Simulation summary

Formula  Space group  System  Method  Bader charge of N (one atom 3.6 Å from the defect's centre) [e]  Bader charge of Si (one atom 3.9 Å from the defect's centre) [e]  Bader charge of N (one atom 4.1 Å from the defect's centre) [e]
β-Si3N4  P63/m  C on N's site next to interstitial O, charge -1, on the N site with 3 Si at 1.73 to 1.74 Å  r²SCAN  -2.31  3.09  -2.27